Computed values

reaction RuO(hfac)* → Ru(hfac)* + O* on Ru(0001), hfac: hexafluoroacetylacetonate / harmonic transition-state theory on optB88-vdW//rev-vdW-DF2 (remark: the same calculation in rev-vdW-DF2 missed its lab check on barriers) / decadic logarithm of the forward rate coefficient in s⁻¹ at 200 °C: 7.8 / decadic logarithm of the forward rate coefficient in s⁻¹ at 300 °C: 8.6 / decadic logarithm of the forward rate coefficient in s⁻¹ at 400 °C: 9.2 / log10 of the reverse rate coefficient in s⁻¹ per surface site at 300 °C, for unit coverages of the reacting species: 6.6
reaction MoH2(EtCp)2* + H* → MoH2(EtCp)* + EtCpH* on Mo(110), EtCpH: 1-ethylcyclopentadiene / harmonic transition-state theory on rev-vdW-DF2 (remark: this method missed its lab check on barriers; a much lower path may exist; only an estimate, as no saddle converged) / log10 k_fwd (s⁻¹ per site, unit coverages) at 200 °C: -12.9 / log10 k_fwd (s⁻¹ per site, unit coverages) at 300 °C: -8.3 / log10 k_fwd (s⁻¹ per site, unit coverages) at 400 °C: -5.0 / log10 of the reverse rate coefficient in s⁻¹ per surface site at 300 °C, for unit coverages of the reacting species: -4.2